2H-molybdenum disulphide [P6_3/mmc], nitrogen incorporated on the sulfur sublattice (N_{S}), net spin 1 μB at charge 0 and 0 μB at charge -1; DD-r2SCAN (remark: such values missed their lab check); relaxation energy (charge 0, from the geometry of charge -1) 0.02 eV; Huang Rhys factor (charge 0, from the geometry of charge -1) 0.70; effective phonon energy (charge 0, along the 0/-1 configuration coordinate) 29 meV; relaxation energy (charge -1, from the geometry of charge 0) 0.02 eV; Huang Rhys factor (charge -1, from the geometry of charge 0) 0.73; effective phonon energy (charge -1, along the 0/-1 configuration coordinate) 30 meV
monoclinic gallium(III) oxide, sulfur incorporated on the oxygen sublattice (S_{O}), on the O site with 3 Ga neighbours at a mean 1.91 Å, net spin 0 μB at charge +2 and 1 μB at charge +1; HSE06 (remark: a lower electronic state was found; one charge is never the lowest (negative U); from an extrapolated curve; such values missed their lab check); relaxation energy (charge +1, from the geometry of charge +2) 2.52 eV
CdTe (cadmium telluride), chromium incorporated on the cadmium sublattice (Cr_{Cd}), net spin 3 μB at charge +1 and 4 μB at charge 0; r2SCAN (remark: such values missed their lab check); relaxation energy (charge +1, from the geometry of charge 0) 0.15 eV; Huang Rhys factor (charge +1, from the geometry of charge 0) 22; effective phonon energy (charge +1, along the +1/0 configuration coordinate) 6 meV; relaxation energy (charge 0, from the geometry of charge +1) 0.18 eV; Huang Rhys factor (charge 0, from the geometry of charge +1) 23; effective phonon energy (charge 0, along the +1/0 configuration coordinate) 7 meV
AlN (aluminum nitride), boron–hydrogen defect pair (B_{Al}–H_{i}), net spin 1 μB at charge 0 and 0 μB at charge -1, in a metastable form at charge 0; r2SCAN (remark: one charge is never the lowest (negative U); such values missed their lab check); relaxation energy (charge 0, from the geometry of charge -1) 0.72 eV; Huang Rhys factor (charge 0, from the geometry of charge -1) 11; effective phonon energy (charge 0, along the 0/-1 configuration coordinate) 59 meV; relaxation energy (charge -1, from the geometry of charge 0) 0.81 eV; Huang Rhys factor (charge -1, from the geometry of charge 0) 11; effective phonon energy (charge -1, along the 0/-1 configuration coordinate) 63 meV
luzonite-type Ga3AlAs4, palladium incorporated on the gallium sublattice (Pd_{Ga}), an ordered alloy; HSE06 (remark: unreliable, as a larger cell changes the relaxation energy greatly); relaxation energy (electron capture at charge 0) 0.17 eV; mean phonon energy (electron capture at charge 0) 23 meV
zinc-blende GaAs [F-43m], Se on As's site next to a vacancy of As, net spin 1 μB at charge -1 and 0 μB at charge -2, in a metastable form at charge -1; HSE06 (remark: one charge is never the lowest (negative U); the same atoms are lower as another defect; it has rearranged away from the named sites; such values missed their lab check); relaxation energy (charge -1, from the geometry of charge -2) 0.13 eV; Huang Rhys factor (charge -1, from the geometry of charge -2) 9.7; effective phonon energy (charge -1, along the -1/-2 configuration coordinate) 12 meV; relaxation energy (charge -2, from the geometry of charge -1) 0.20 eV; Huang Rhys factor (charge -2, from the geometry of charge -1) 13; effective phonon energy (charge -2, along the -1/-2 configuration coordinate) 15 meV
β-silicon nitride, technetium incorporated on the silicon sublattice (Tc_{Si}), net spin 1 μB at charge +2 and 2 μB at charge +1; HSE06 (remark: such values missed their lab check); relaxation energy (charge +2, from the geometry of charge +1) 0.69 eV; Huang Rhys factor (charge +2, from the geometry of charge +1) 13; effective phonon energy (charge +2, along the +2/+1 configuration coordinate) 43 meV; relaxation energy (charge +1, from the geometry of charge +2) 0.72 eV; Huang Rhys factor (charge +1, from the geometry of charge +2) 13; effective phonon energy (charge +1, along the +2/+1 configuration coordinate) 44 meV
wurtzite ZnO [P63mc], As on Zn's site, net spin 0 μB at charge +3 and 1 μB at charge +2; DD-r2SCAN (remark: one charge is never the lowest (negative U); from an extrapolated curve; such values missed their lab check); relaxation energy (charge +2, from the geometry of charge +3) 1.33 eV; Huang Rhys factor (charge +2, from the geometry of charge +3) 36
GaN (gallium(III) nitride), vacancy–fluorine defect pair (V_{Ga}–F_{i}), net spin 1 μB at charge -1 and 0 μB at charge -2; HISS (remark: such values missed their lab check); relaxation energy (charge -1, from the geometry of charge -2) 0.74 eV; Huang Rhys factor (charge -1, from the geometry of charge -2) 18; effective phonon energy (charge -1, along the -1/-2 configuration coordinate) 35 meV; relaxation energy (charge -2, from the geometry of charge -1) 0.76 eV; Huang Rhys factor (charge -2, from the geometry of charge -1) 18; effective phonon energy (charge -2, along the -1/-2 configuration coordinate) 37 meV
θ-aluminum oxide, nitrogen incorporated on the oxygen sublattice (N_{O}), on the O site with 4 Al neighbours at a mean 1.93 Å, net spin 1 μB at charge 0 and 0 μB at charge -1, in a metastable form at charge 0; DD-r2SCAN (remark: such values missed their lab check); relaxation energy (charge 0, from the geometry of charge -1) 1.67 eV; Huang Rhys factor (charge 0, from the geometry of charge -1) 28; effective phonon energy (charge 0, along the 0/-1 configuration coordinate) 54 meV; relaxation energy (charge -1, from the geometry of charge 0) 1.86 eV; Huang Rhys factor (charge -1, from the geometry of charge 0) 26; effective phonon energy (charge -1, along the 0/-1 configuration coordinate) 66 meV
diamond cubic Si [Fd-3m], N on Si's site next to Se on Si's site, net spin 0 μB at charge +1 and 1 μB at charge 0; DD-r2SCAN (remark: depends on the cell's size; such values missed their lab check); relaxation energy (charge +1, from the geometry of charge 0) 0.02 eV; Huang Rhys factor (charge +1, from the geometry of charge 0) 0.89; effective phonon energy (charge +1, along the +1/0 configuration coordinate) 25 meV; relaxation energy (charge 0, from the geometry of charge +1) 0.02 eV; Huang Rhys factor (charge 0, from the geometry of charge +1) 0.84; effective phonon energy (charge 0, along the +1/0 configuration coordinate) 24 meV
monoclinic zirconium dioxide, gallium incorporated on the zirconium sublattice (Ga_{Zr}), net spin 1 μB at charge 0 and 0 μB at charge -1; DD-r2SCAN (remark: the same atoms are lower as another defect; from an extrapolated curve; such values missed their lab check); relaxation energy (charge 0, from the geometry of charge -1) 1.32 eV; Huang Rhys factor (charge 0, from the geometry of charge -1) 37